fcc Ir Σ9 (114)[1-10] symmetrical tilt grain boundary containing F, taking the place of iridium atoms, 3.19 solute atoms per square nanometre | r2SCAN meta-GGA (remark: a lower structure may exist) | min. F-Ir interatomic distance, d_min: 2.10 Å | minimum F-F distance: 2.72 Å | net Bader charge of the F solute atom: -0.62 e | GB expansion along the plane normal, referenced to the clean GB: 0.01 Å